First-principles data

At the PET-OMAD-S (machine-learned potential) level, NbWMo₅ in No. 42 (ε_[001] = +1.6%, uniaxial) shows a volume of 15.7 Å^3/atom.

According to PBEsol, InGaAlN₃ in No. 8 has a volume of 12.4 Å^3/atom.